Calculated properties

At the PBEsol level, the Ti_Al substitution at the CSL Σ9 (221)[11̄0] symmetric tilt boundary in NiAl (CsCl structure) (one solute atom per 0.74 nm²) (remark: not checked against measurements) shows a segregation energy at the most stable site, relative to a substitutional site in bulk NiAl (negative = favorable segregation) of -0.46 eV.